Calculated properties

Hg1 N2 Si1 (P3m1), (11$\bar{2}$0) plane strained biaxially by -1.2% | PBE | perpendicular strain ε$_⊥$ along the (11$\bar{2}$0) normal: 1.181 %